Compound	Case	Functional	Remark	O K-edge absorption threshold (taken at a cross-section of 0.25 Mb) [eV]	Intensity-weighted mean energy of the O K-edge absorption (528–548 eV) [eV]	O K-edge XAS peak position (only peak) [eV]
low-density amorphous InGaZnO4 (5.24 g/cm³)	mean spectrum of 32 random O atoms, defect-free, 1 eV broadening, energy axis calibrated against the measured ZnO peak	r²SCAN with a full core hole	such values missed their lab check; a learned potential made the glass	531.98	538.52	534.4